Simulation summary

r2SCAN predicts that CdHfF6 [P3] (remark: doubtful: it includes the strain energy of another functional's geometry) has an E − E(R3̄ ordering) of 74.26 meV atom⁻¹.
PBEsol predicts that In₂CdSiO₆ [R3, rhombohedral] (ordering with R3 symmetry, 62% of pairs unlike) has an E − E(R3̄ ordering) of -5.085 meV atom⁻¹.